First-principles data

Compound & Case & Functional & Remark & Bader net atomic charge of the reacting Si at the saddle point [e] & Bader net atomic charge of the reacting O at the saddle point [e] & Bader net atomic charge of the reacting N at the saddle point [e] & Bader net atomic charge of the reacting H at the saddle point [e] \\
\hline
methylated amorphous SiO2 with 2.8 Si-CH3/nm² and 1.4 OH/nm² (model of SiOCH) & reaction FC6H4NH2 → C6H5FN* + H* (by N-H scission, opening one of the surface's Si-O bonds), 1.45 nm² cell & r2SCAN+rVV10 & one patch of a glass that a learned potential made; the slab may have a lower form & 3.32 & -1.56 & -1.49 & 0.61 \\